monoclinic TaNbC₂ (C2/m) was studied in DFT (r2SCAN), where its DOS within ~0.2 eV of EF equals 0.340 states/eV per atom.
Within DFT-PBE, a (111)-oriented film of NbIr₃ (thickness of about 9 Å, with substitution of the outermost Ir by Co) is found to have a DOS within ~0.2 eV of EF of 1.087 states/eV per atom and a near-EF spin polarization of -48.00 %.
Within DFT (LDA), a (100)-oriented film of InBi (indium bismuthide) (thickness ≈ 12 Å) (remark: doubtful) is found to have a DOS within ~0.2 eV of EF of 0.449 states/eV per atom.
The (100) surface of Ru2PSb (Pmn21) (9.4 Å film) was studied in DFT-PBEsol, where its DOS within ~0.2 eV of EF equals 0.759 states/eV per atom.
orthorhombic TiFe₃Co₂ (Cmmm) was studied in DFT-PBE (remark: doubtful), where its DOS within ~0.2 eV of EF equals 0.728 states/eV per atom, its near-EF spin polarization equals -34.57 % and its largest atomic spin magnetic moment equals 2.477 μ_B.
The (010) face of orthorhombic TiMoP₂ (Imm2) (9.9 Å thick film) was studied in DFT-PBE, where its DOS within ~0.2 eV of EF equals 0.529 states/eV per atom.
Within DFT-PBEsol, the (100) face of tetragonal RhCuAl₄ (I422) (9.0 Å thick film) is found to have a DOS within ~0.2 eV of EF of 0.393 states/eV per atom.
Within PBE+rVV10L, a two-dimensional (2D) nanosheet of trigonal Pt₃Se₄Te₂ (P3m1) (2 ML) (remark: doubtful) is found to have a DOS within ~0.2 eV of EF of 0.280 states/eV per atom.